{"compound": "Ta2AlC MAX phase", "space_group": "P63/mmc", "system": "-3% biaxial strain in the (11-20) plane", "method": "DFT (LDA)", "near-Fermi-level density of states (DOS, window half-width ≈ 0.2 eV) [states/eV per atom]": 0.307}
{"compound": "CuAu-ordered AlGaAs2", "space_group": "P-4m2, tetragonal", "system": "(100) in-plane biaxial strain of -1.5%", "method": "optPBE-vdW", "elastic strain energy [meV atom⁻¹]": 4.804, "mean biaxial stress (tension positive) [GPa]": -2.126}
{"compound": "V2GeSi3", "space_group": "Amm2, orthorhombic", "system": "lattice fixed to that of W2GeSi3", "method": "DFT (PBEsol)", "ρ(300 K) [micro-ohm cm]": 13.9}
{"compound": "AlAgIrZr", "space_group": "F-43m, cubic", "method": "DFT (r2SCAN)", "remark": "without LO-TO splitting", "highest optical phonon frequency at Γ [cm-1]": 242}
{"compound": "Fe2Pt3Co", "space_group": "C2/m", "method": "r2SCAN+rVV10", "atomic volume [Å³/atom]": 13.6}
{"compound": "PtPb2SeS2", "space_group": "C2/c, monoclinic", "method": "hybrid DFT (HSE06)", "calculated band gap E_g [eV]": 0.00}
{"compound": "Al2BaH2", "space_group": "P-3m1, trigonal", "method": "DFT (PBEsol)", "C33 [GPa]": 46.68, "C44 [GPa]": 45.07, "ν_VRH": 0.155, "longitudinal acoustic velocity (polycrystalline average) [km/s]": 5.086, "isotropic aggregate V_S [km/s]": 3.251, "elastic Debye temperature θ_D [K]": 408.8}
{"compound": "Al2RuTi", "space_group": "F-43m, cubic", "system": "+2.4% (001) biaxial strain, out-of-plane dimension fixed", "method": "DFT (PBEsol)", "calculated min. direct gap [eV]": 0.415}